DFT results

Within WC, a (11$\bar{2}$0)-oriented TaNbC$_2$ surface (R$\bar{3}$m) (film thickness 4.7 Å) (remark: doubtful: it includes the strain energy of another functional's geometry) is found to have a γ$_{surf}$ of 3.69 J/m2.
Within SevenNet-l3i5+D3(BJ) (machine-learned potential), a (10$\bar{1}$0)-oriented ZnTe surface (P6$_3$mc) (film thickness 8.7 Å) is found to have a γ$_{surf}$ of 0.64 J/m2. In the lab, ZnTe (F-43m) shows a surface energy of 0.56 J/m² ((110) face, fracture energy, fracture experiments).
Within PET-OMat-S (machine-learned potential), a (111)-oriented Ag$_3$Pd surface (Pm$\bar{3}$m) (film thickness 4.7 Å) is found to have a γ$_{surf}$ of 0.89 J/m2.
Within PBEsol, a (11$\bar{2}$0)-oriented TaInSe$_2$ surface (P$\bar{6}$m2) (film thickness 10.2 Å) is found to have a γ$_{surf}$ of 0.89 J/m2.
a (11$\bar{2}$0)-oriented PdAu surface (R$\bar{3}$m) (film thickness 10.1 Å) was studied in PBE, where its γ$_{surf}$ equals 1.28 J/m2.
a (001)-oriented Ag surface (film thickness 8.3 Å) was studied in PET-OMAD-S (machine-learned potential), where its γ$_{surf}$ equals 1.15 J/m2. As measured, Ag (Fm-3m) has a mean surface energy of 1.13 J/m² (solid-vapor).
a (110)-oriented ZrSnS$_4$ surface (Imma) (film thickness 5.1 Å) was studied in MACE-MPA-0+D3(BJ) (machine-learned potential), where its γ$_{surf}$ equals 0.59 J/m2.
Within EAM (force field), a (11$\bar{2}$0)-oriented CoFe surface (P$\bar{6}$m2) (film thickness 6.1 Å) is found to have a γ$_{surf}$ of 2.05 J/m2.
a (11$\bar{2}$0)-oriented HgGeSb$_2$ surface (R3m) (film thickness 6.7 Å) was studied in PBEsol, where its γ$_{surf}$ equals 0.31 J/m2.
a (11$\bar{2}$0)-oriented NiAs-type AlAs surface (film thickness 9.4 Å) was studied in PBEsol, where its γ$_{surf}$ equals 0.89 J/m2.
a (0001)-oriented In$_2$S$_3$ surface (R$\bar{3}$c) (film thickness 11.9 Å) was studied in r2SCAN+rVV10 (remark: doubtful: it includes the strain energy of another functional's geometry), where its γ$_{surf}$ equals 0.33 J/m2.
Within MACE-MPA-0 (machine-learned potential), a (101)-oriented CuO surface (P4$_2$/mmc) (film thickness 10.3 Å) is found to have a γ$_{surf}$ of 0.54 J/m2.
Within SCAN, a (110)-oriented AlSb surface (film thickness 8.8 Å) is found to have a γ$_{surf}$ of 0.68 J/m2.
Within PBEsol, a (001)-oriented surface of lautite (CuAsS) (film thickness 8.1 Å) is found to have a γ$_{surf}$ of 1.08 J/m2.
The (11-20) surface of InGaAlSb3 (P3m1) (6.6 Å film) was studied in PW91 (remark: doubtful: it includes the strain energy of another functional's geometry), where its γ$_{surf}$ equals 0.45 J/m2.
Within PBEsol, a (11$\bar{2}$0)-oriented AgScS$_2$ surface (R3m) (film thickness 7.5 Å) (remark: doubtful: it includes the strain energy of another functional's geometry) is found to have a γ$_{surf}$ of 0.56 J/m2.
a (111)-oriented L12 ScPd$_3$ surface (Pm$\bar{3}$m) (film thickness 4.6 Å) was studied in PBEsol, where its γ$_{surf}$ equals 1.70 J/m2.
a (10$\bar{1}$0)-oriented ZrN surface (P6$_3$/mmc) (film thickness 8.2 Å) was studied in PBEsol, where its γ$_{surf}$ equals 2.39 J/m2.
a (11$\bar{2}$0)-oriented Si$_2$CGe surface (R3m) (film thickness 7.0 Å) was studied in revPBE (remark: doubtful: it includes the strain energy of another functional's geometry), where its γ$_{surf}$ equals 0.99 J/m2.
The (111) surface of Co (Fm-3m) (6.0 Å film) was studied in PET-OMat-S (machine-learned potential), where its γ$_{surf}$ equals 2.10 J/m2. As measured, Co (Fm-3m) has a mean surface energy of 2.282 J/m² (high temperature, near melting point).
a (001)-oriented Co$_2$NiCu$_2$ surface (Immm) (film thickness 18.6 Å) was studied in PBEsol, where its γ$_{surf}$ equals 3.22 J/m2.
a (110)-oriented Zn$_3$SO$_2$ surface (Cmc2$_1$) (film thickness 10.2 Å) was studied in MACE-MPA-0 (machine-learned potential), where its γ$_{surf}$ equals 0.50 J/m2.
The (010) surface of WCrSi4 (C2/m) (9.4 Å film) was studied in PBEsol (remark: doubtful), where its γ$_{surf}$ equals 2.96 J/m2.
Within PET-OMat-S (machine-learned potential), a (110)-oriented RhCoAl$_2$ surface (P4/mmm) (film thickness 8.3 Å) is found to have a γ$_{surf}$ of 1.90 J/m2.
a (100)-oriented WMo surface (Cmmm) (film thickness 6.3 Å) was studied in PBEsol (remark: doubtful: it includes the strain energy of another functional's geometry), where its γ$_{surf}$ equals 3.99 J/m2.
Within PET-OMat-S (machine-learned potential), the (001) surface of α-cristobalite SiO2 (P41212) (8.8 Å film) is found to have a γ$_{surf}$ of 1.91 J/m2. In the lab, SiO2 (amorphous) shows a mean surface energy of 0.259 J/m² (296 K, heat of solution).
Within r²SCAN, a (001)-oriented TaW$_2$ surface (Fmmm) (film thickness 6.7 Å) (remark: doubtful: it includes the strain energy of another functional's geometry) is found to have a γ$_{surf}$ of 3.61 J/m2.
Within WC, a (100)-oriented NaYBi surface (I4/mmm) (film thickness 6.7 Å) (remark: doubtful: it includes the strain energy of another functional's geometry) is found to have a γ$_{surf}$ of 0.90 J/m2.
Within LDA, a (11$\bar{2}$0)-oriented trigonal LiNbO$_3$ surface (film thickness 7.7 Å) (remark: doubtful: it includes the strain energy of another functional's geometry) is found to have a γ$_{surf}$ of 1.56 J/m2.
Within LDA, a (100)-oriented AgCuS surface (Cmcm) (film thickness 3.9 Å) (remark: doubtful: it includes the strain energy of another functional's geometry) is found to have a γ$_{surf}$ of 0.47 J/m2.
a (010)-oriented Ge$_2$BiSbTe$_5$ surface (Cm) (film thickness 12.3 Å) was studied in PBEsol (remark: doubtful: it includes the strain energy of another functional's geometry), where its γ$_{surf}$ equals 0.20 J/m2.
Within PBEsol, a (001)-oriented beta-SbO$_2$ surface (film thickness 11.7 Å) is found to have a γ$_{surf}$ of 1.59 J/m2.